C$_{2}$H$_{7}$N$_{3}$S$_{2}$ (No. 2) (P = 3 GPa) was studied in HSE06+D3(BJ) (remark: doubtful: the cell may not be fully relaxed), where its computed direct band gap equals 2.342 eV.